Simulation summary

[r2SCAN+U] CoVO4 in #13: V/N = 9 Å^3/atom
[DFT-r2SCAN] TiCo5 in #123: V/N = 11 Å^3/atom
[DFT-PBEsol] Ti10Hg7N6 in R3m: V/N = 14 Å^3/atom
[DFT-r2SCAN] ordered BiHf15.5Ti5.5O44 in #1: V/N = 11 Å^3/atom
[r2SCAN+rVV10] NaBiTiO4 in Pbcm: V/N = 13 Å^3/atom
[DFT-r2SCAN] Ta3Ir12Ge2 in Amm2: V/N = 15 Å^3/atom
[r2SCAN+rVV10] Ti5Fe2Ru8Sn2Si3 in #8: V/N = 14 Å^3/atom
[DFT-r2SCAN] Re3Ni2Ir in #51: V/N = 13 Å^3/atom
[r2SCAN+rVV10] Na9Al3Sb2As4 in #72: V/N = 25 Å^3/atom
[r2SCAN+U+rVV10] LuCuO2 in R-3m: V/N = 14 Å^3/atom
[DFT-r2SCAN] ordered Hf2.25Ti0.75Os2Pd2 in #12: V/N = 16 Å^3/atom
[DFT-r2SCAN] Ti3N2Cl2 in R-3m: V/N = 14 Å^3/atom
[DFT-HSE06] Sr2Ca2Ru2O9 in #150: V/N = 14 Å^3/atom
[DFT-r2SCAN] BaCaTi2O6 in Pmc21: V/N = 12 Å^3/atom
[optB86b-vdW] tungsten sulfide selenide in #150: V/N = 20 Å^3/atom
[DFT-r2SCAN] Ni7Pt2 in #12: V/N = 12 Å^3/atom